DFT results

hexagonal Al2P2Sr in #194; TM; volume 22.4 Å³/atom
hexagonal AgSrZn in #189; HSE06; formation energy -0.18 eV/atom
tetragonal CoRh4 in #87, on the lattice of IrRh4; r2SCAN; magnetic moment 0.79 μB/atom
PtNi3S6 in R3; MS1; density of states within about 0.2 eV of the Fermi level 0.576 states/eV per atom
macedonite (lead(II) titanate), +0.75% shear strain between [110] and [001]; HISS (remark: doubtful: the differences between the cells may be largely numerical noise or rounding); calculated band gap 3.81 eV
orthorhombic In3LaPd2RhY2 in #38; LAK; volume 23.8 Å³/atom
orthorhombic ClISn in #62, +1% uniaxial strain along [010]; r2SCAN+rVV10; energy relative to the unstrained cell 0.217 meV/atom; uniaxial stress, positive in tension 0.252 GPa
cubic SbTe in #225; PET-OMAD-S (machine-learned potential); formation energy -0.01 eV/atom
tetragonal Al5Co4Hf in #123; MACE-MPA-0 (machine-learned potential); shear modulus (Hill average) 102.1 GPa; Young's modulus (Hill average) 256.0 GPa; elastic constant C11 272.9 GPa; elastic constant C12 122.9 GPa; elastic constant C13 123.0 GPa; elastic constant C33 276.9 GPa
Ta9Nb2 in C2/m; PET-OMAD-S (machine-learned potential); bulk modulus 171 GPa
In2SnSTe2 in P3m1, on the lattice of In2GeSTe2; HSE06; density of states within about 0.2 eV of the Fermi level 0.248 states/eV per atom
orthorhombic Ga6MnOs6 in #71, on the lattice of MnFe6Ga6; r2SCAN; magnetic moment 0.33 μB/atom
ThCr2Si2-type As2BaRh2, -1% uniaxial strain along [001]; MS2; density of states within about 0.2 eV of the Fermi level 0.606 states/eV per atom
orthorhombic Co2Sc2Ta in #65; HSE06; calculated band gap 0.00 eV
cubic barium monosulfide in #221, at 6 GPa; PBEsol+D3(BJ) (remark: doubtful); hole mass (harmonic mean over directions) 0.331 m_e
monoclinic HfO8Sn2Zr in #6; r2SCAN; formation energy -2.78 eV/atom
tetragonal Ag2AlBaSe4 in #121; MS0; volume 26.1 Å³/atom
tetragonal AsCs2Eu2Sb in #99; SevenNet-0 (machine-learned potential) (remark: doubtful: it relaxed to a cell whose proportions differ from the given one's by over 8%); lowest optical phonon at the zone centre (negative if imaginary) 33.23 cm⁻¹
orthorhombic Ge5Pb2Sn in #25, -0.75% uniaxial strain along [001]; r2SCAN; calculated band gap 0.00 eV
tetragonal Al2CuNi5 in #139; HSEsol; density of states within about 0.2 eV of the Fermi level 0.445 states/eV per atom
CdZrSi2O7 in C2; evGW0@PBEsol; calculated band gap 6.02 eV
ScIn2Al2Sb5 in R3m; PBEsol; formation energy -0.13 eV/atom
monoclinic BiFeNa2O4 in #10; mBJ; largest spin moment on one atom 4.091 μB
tetragonal GeMg4O5 in #139, at 20 GPa; r2SCAN; lattice constant a 2.963 Å; lattice constant c 20.95 Å; density 4.511 g/cm³; mean distance to the nearest neighbour 2.022 Å; shortest distance from Mg to its first shell of neighbours 1.990 Å; longest distance from Mg to its first shell of neighbours 2.196 Å
Rh4Ir2In2BC in I4/mmm; vdW-DF-C09 (remark: doubtful: it includes the strain energy of another functional's geometry); formation energy -0.16 eV/atom
CdAlNO in Pmc21; HSE06; formation energy -1.36 eV/atom
orthorhombic AgAlCuNi in #47, +3% biaxial strain in the (001) plane, other dimensions held; EAM (force field) (remark: doubtful: it relaxed to a cell whose proportions differ from the given one's by over 8%); energy relative to the unstrained cell 20.31 meV/atom; mean in-plane stress, positive in tension 7.146 GPa
SbGaSe2Te in R3m; LDA (remark: doubtful: the average over energy may be far from the value at the Fermi level itself, and can even change the other way); density of states within about 0.2 eV of the Fermi level 0.306 states/eV per atom
trigonal sodium hexafluorohafnate(IV) in #162; LDA+U; electron effective mass 0.56 m_e
monoclinic Co2MoNiSi5 in #8, -0.5% uniaxial strain along [001]; r2SCAN; lattice constant a 12.74 Å; lattice constant b 3.808 Å; lattice constant c 5.388 Å; density 5.790 g/cm³; mean distance to the nearest neighbour 2.313 Å; shortest distance from Ni to its first shell of neighbours 2.306 Å
orthorhombic InY2Zn in #38; LDA; density of states within about 0.2 eV of the Fermi level 1.049 states/eV per atom; mean Fermi velocity 2.679 10⁵ m/s
hexagonal MoN2Ta in #187; PBEsol; lowest optical phonon at the zone centre (negative if imaginary) 157.0 cm⁻¹